Calculated properties

Task: estimate the r2SCAN result for Mg₄Zn₇Al₁₀ in #147.
Answer: magnetic moment per atom 0.0 Bohr magnetons per atom

Q: What does r2SCAN+rVV10 give for Sc5SeS5 in C2/m?
A: The magnetic moment per atom is 0.0 Bohr magnetons per atom.

Task: estimate the r2SCAN result for ordered Mg₀.₈Cd₀.₂O in #87.
Answer: magnetic moment per atom 0.0 Bohr magnetons per atom

Task: estimate the r2SCAN+rVV10 result for Ba₂Si₂Te in #122.
Answer: magnetic moment per atom 0.0 Bohr magnetons per atom

Task: estimate the r2SCAN+rVV10 result for Au2SiS3 in Fmmm.
Answer: magnetic moment per atom 0.0 Bohr magnetons per atom

Q: What does r2SCAN give for SrRuSn4 in I4/mcm?
A: The magnetic moment per atom is 0.0 Bohr magnetons per atom.

Task: estimate the r2SCAN result for BaPdS in Immm.
Answer: magnetic moment per atom 0.0 Bohr magnetons per atom

Q: What does r2SCAN+rVV10 give for Ba₄SbTe₂Br in #139?
A: The magnetic moment per atom is 0.0 Bohr magnetons per atom.

Q: What does r2SCAN give for MgRe₂N₄ in #194?
A: The magnetic moment per atom is 0.0 Bohr magnetons per atom.

Task: estimate the HSE06 result for NaCu3Hf2O6 in C2/m.
Answer: magnetic moment per atom 0.0 Bohr magnetons per atom

Task: estimate the r2SCAN result for LiPa₃O₈ in #221.
Answer: magnetic moment per atom 0.0 Bohr magnetons per atom

Q: What does r2SCAN give for Pt₃Cu₄Zn in #194?
A: The magnetic moment per atom is 0.0 Bohr magnetons per atom.